At the DFT-PBEsol level, Ag_W at a ⟨100⟩-type edge dislocation in cubic tungsten (No. 229) (slip vector ⟨100⟩ on (011), line sense along ⟨011⟩, one defect per 8.9 Å of dislocation length) shows a distance from Ag to its nearest atom (at the core) of 2.64 Å, a Löwdin charge of Ag (at the core) of 0.52 e, a distance of its best site from the core's centre of 1.5 Å and an excess Voronoi volume of its best site in the clean core of 24.5 %.

At the DFT (r2SCAN) level, an O atom (bonded to 2 In and 1 Ga; 3.76 Å from the defect) at interstitial H (charge -1; as H on metal; nearest metals Ga at 1.7 Å, Ga at 1.9 Å, Ga at 2.8 Å, Ga at 2.9 Å and In at 3.3 Å) in a-InGaZnO (In:Ga:Zn = 3:2:1) (remark: such values missed their lab check; a learned potential made the glass; usually not the lowest form at this charge) shows a quadrupole coupling C_Q of ¹⁷O of 5.73 MHz and a field-gradient asymmetry η of 0.51.

According to hybrid DFT (HSE06), C on B's site next to interstitial H in BN (F-43m) (charge -1, spin 1/2, about Cs symmetry, nucleus: B with 4 N at 1.48 to 1.58 Å, 2.8 Å from the atom with the most spin, mean of 2 alike) (remark: this charge is never the stable one; in a test radical the isotropic part was over 25% off the all-electron value) has an isotropic ¹¹B hyperfine coupling a of -8.80 MHz and an axial ¹¹B hyperfine coupling b (A∥ = a + 2b) of 1.45 MHz.

According to RPBE//r2SCAN+rVV10, the etch step (*Si)GeH2(OH) + H(g) → *Si• + GeH3(OH)(g) (H• breaking the last Ge-Si back bond, from the Ge side) on Si(111) with a single hydrogen atom chemisorbed on each first-layer silicon atom (in-plane cell area of 1.15 nm²) (remark: r2SCAN+rVV10 missed its lab check on barriers; a lower path may exist; for an etchant aimed at that atom, though a free one may go elsewhere; semilocal DFT tends to lower or remove radicals' barriers) has an activation barrier (from the adsorbed state) of 0.01 eV, a transition-state energy (relative to the separated reactants) of 0.13 eV, a reverse barrier (from the adsorbed products) of 1.18 eV and an overall barrier (largest rise from any state to a later one, desorption included) of 0.13 eV.

According to rev-vdW-DF2, CH2 adsorbed on Al-terminated γ-TiAl(110) precovered with 10.2 CH3 per nm² (A = 1.37 nm²) (remark: the surface itself rearranges; the layer rearranges into a lower form than its reference; the layer has a lower arrangement that the search missed; may include a further rebuilding of the surface) has a shortest bond from adsorbate C to surface Al of 2.06 Å, a shortest bond from adsorbate C to surface Ti of 2.23 Å, a shortest bond from adsorbate H to surface Ti of 1.96 Å and a longest C-H bond length within the adsorbate of 1.15 Å.

At the r2SCAN+rVV10 level, the reaction P-O + H2S → P-SH + H-O of one molecule with one P-O bond in borophosphosilicate glass with three B and two P to 14 Si (modelled as Si28B6P4O75) (at one 1.57 Å bond picked as typical, with the attacked P bonded to 4 O, and the leaving O to 1 P and 1 Si at an angle of 123° to the bond, in the product) (remark: the glass is a bond-switching model) shows a distance from the attacked P to the leaving O of 2.64 Å, a distance from the attacked P to the molecule's S of 2.07 Å, a distance from the molecule's S to the transferred H of 2.88 Å and a distance from the leaving O to the transferred H of 0.97 Å.

At the DFT (r2SCAN) level, Ru at the Rh(111)/TiN(111) coincidence interface with N-terminated TiN (site of lowest segregation energy, one solute atom per 1.00 nm², near-coincidence match of 16:13 surface cells, in-plane rotation 13.9°, misfit accommodated by straining TiN -0.4% and -0.4%) (remark: an idealized interface, with no sites tried inside the TiN) shows a shortest Ru-Rh distance from the solute of 2.64 Å, a Bader charge of the Ru solute of 0.28 e and a Voronoi volume of the Ru solute of 13.4 Å³.

According to r2SCAN+rVV10//rev-vdW-DF2, solid C7H16BN (SMILES [BH3-][N+]12CCC(CC1)CC2) (molecular crystal, space group P213, 4 formula units per primitive cell) (remark: the same calculation in rev-vdW-DF2 missed its lab check on differences between like compounds) has a static sublimation energy (no vibrations) of 96.2 kJ/mol and a sublimation enthalpy at 298 K of 91.0 kJ/mol.

At the ωB97M-V//r2SCAN+rVV10 level, the reaction Hf* + 4 F* + 4 CH3COOH(g) → Hf vacancy + Hf(CH3COO)4(g) + 4 HF(g) at a top Hf atom (originally bonded to 6 F) on (100) HfF₄ surface (cell area 1.52 nm²) (remark: r2SCAN+rVV10 missed its lab check on which materials etch) shows an overall reaction energy per atom removed of 3.82 eV.

At the DFT (r2SCAN) level, near-interfacial O_i defect in an a-HfO₂/a-InGa₃Zn₂O₈ stack (depth 3.4 Å in amorphous HfO₂ measured from interface 2, bonds to 2 Hf and 1 O in the +2 charge state and to 3 Hf in the -2 state, Fermi energy at the VBM of a-InGa₃Zn₂O₈, referenced to molecular O₂) (remark: one site in one model; not converged with the cell's size; not checked against measurements) shows a formation energy (charge +2) of 0.50 eV.

At the PBEsol on r2SCAN geometries level, an extra B atom in amorphous Ta50N32O18 (relaxed from the largest voids, mean over sites) (remark: the same calculation in r2SCAN missed its lab check; a learned potential made the glass; the glass settled further at some sites; single hops understate the barrier to diffusion) shows a barrier of the easiest single hop of 1.13 eV and a solution energy at the easiest hop's saddle (against bulk B) of 1.21 eV.

According to hybrid DFT (HSE06), an oxygen divacancy (V_O–V_O) in zircon (ZrSiO₄) (charge +1, spin 1/2, about C2v symmetry, nucleus: Zr with 6 O at 2.11 to 2.23 Å, 2.95 Å from the atom with the most spin) has a net spin on the atom (in its Voronoi cell) of 0.148 electrons, a net s spin on the atom (in its PAW sphere) of 0.005 electrons, a net d spin on the atom (in its PAW sphere) of 0.087 electrons and a net f spin on the atom (in its PAW sphere) of 0.001 electrons.

At the RPBE//rev-vdW-DF2 level, the surface reaction CHC(ads) → CH(ads) + C(ads) on nitrogen-covered Ir(111) (5.8 N atoms/nm²) (A = 1.03 nm²) (remark: the clean surface's value is doubtful) shows an energy of the transition state less that on the clean surface, both relative to the gas of 1.65 eV.

According to r2SCAN molecular dynamics, one impact of a neutral 25 eV Xe atom on two-dimensional MoS₂ monolayer (incident along the normal, aimed at a point 0.1 Å from the highest Mo atom, on a line that passes 1.77 Å from S at the top and 1.80 Å from S at the top, slab at 0 K) (remark: not checked against measurements; a longer run might end differently; one trajectory, not a mean) has a number of the slab's bonds left broken of 0.00.

At the B3LYP-D4/C-PCM level, the first saddle point for H₃O⁺ acid hydrolysis of the Si-N bond of Si(OH)₃-NHSiH₃, a cluster model of silicon nitride, in water (2 further explicit waters, etchant at 1 mol/L, associative path; at this point: Si-O forms) shows a Si-N distance (bond to the leaving group) of 1.839 Å, a magnitude of the imaginary frequency of 67 cm-1, a Si-O distance (forming bond) of 2.821 Å and an angle between the forming bond and the bond to the leaving group of 172 degrees.

According to PBEsol on HSE06 geometries, an O–vacancy defect pair (O_P–V_Ga) in gallium phosphide (q = -1, S = 1/2, approximately C1 symmetry) has a net spin on all the Ga atoms of 0.14 electrons, a net spin on all the O atoms of 0.00 electrons and a net spin on all the P atoms of 0.86 electrons.